Simulation summary

crystal	space group	case	method	remark	substitution energy [eV]
yttrium scandium indium nitride YSc<sub>3</sub>In<sub>2</sub>N<sub>6</sub>	C2	Si-for-N substitution (Si<sub>N</sub>) (site 1 of 3), sublattice concentration 1/18	r2SCAN+D3(BJ)	doubtful: it includes the strain energy of another functional's geometry	6.00